DFT results

## MgZn4Te5 (magnesium zinc telluride) (Cm), neutral V_Te (site 4 of 5), 30-atom cell, chemical potentials of the pure elements
DFT (r2SCAN) results
formation energy: 3.3 eV

## SiGe5N8 (Pm), C_N (site 4 of 8), site fraction 1/16
DFT-PBEsol results
net spin moment of the cell: 1 μB
largest spin moment on one atom: 0.243 μB

## InSb (indium antimonide) (P3m1), O_Sb, site fraction 1/18
DFT-PBEsol results
remark: doubtful
net spin moment of the cell: 0.198 μB
largest spin moment on one atom: 0.010 μB

## CaAl2Ge2 (calcium aluminum germanide) (P-3m1), Zn_Al, site fraction 1/12
DFT (LDA) results
remark: doubtful: it includes the strain energy of another functional's geometry
substitution energy: 0.3 eV

## CuPt-ordered InGaAs2, neutral As_Ga, 28-atom cell, chemical potentials of the pure elements
DFT (r2SCAN) results
formation energy: 2.0 eV

## Na8Ti3SnO12 (sodium titanium tin oxide) (C2)
r2SCAN+D3(BJ) results
remark: doubtful: it includes the strain energy of another functional's geometry
formation energy: -2.5 eV/atom

## SeS(001) surface (P4/mmm), slab thickness = 11.0 Å
DFT (r2SCAN) results
remark: doubtful: it includes the strain energy of another functional's geometry
surface energy: 0.1 J/m2

## SeO2 (Pmc21), P_O (site 1 of 3), site fraction 1/16
PBE+D3 results
net spin moment of the cell: 1 μB
largest spin moment on one atom: 0.702 μB

## ZrTaIr2Si2 (zirconium tantalum iridium silicide) (Pmn21), neutral Ir_Zr, 24-atom supercell
DFT (r2SCAN) results
mean outward shift of the defect site's first shell of neighbours: -0.037 Å
largest shift of a host atom: 0.091 Å

## RuB2 (ruthenium boride) (Pmmn), (100) facet, slab thickness = 10.0 Å
DFT-PBEsol results
work function: 5.1 eV

## TiTaSiGe (Pmmn), (100) surface, 5.4 Å film
DFT-PBEsol results
density of states within about 0.2 eV of the Fermi level: 0.829 states/eV per atom

## ZnAl2O4 spinel (Fd-3m)
DFT-PBE results
mean electronic relative permittivity: 3.455
long-wavelength refractive index (mean over directions): 1.859
birefringence (extraordinary less ordinary index): 0.000
expt.: refractive index 1.805 (gahnite (spinel), at 589 nm, natural mineral)